Computed values

tetragonal polymorph of ZrO2 (P42/nmc) with tin replacing 6.25% of the host cations, coherent with the (111) plane of the polar phase at +2% biaxial strain, in its own most stable orientation, one SQS supercell (Zr30Sn2O64) | r²SCAN+rVV10 (remark: the tetragonal cell is distorted, and is tetragonal only on average) | effective coordination number of Sn: 5.8 | average bond length lav of Sn: 2.063 Å | effective coordination number of Zr: 6.3 | average bond length lav of Zr: 2.143 Å | effective coordination number of O: 3.2 | average bond length lav of O: 2.138 Å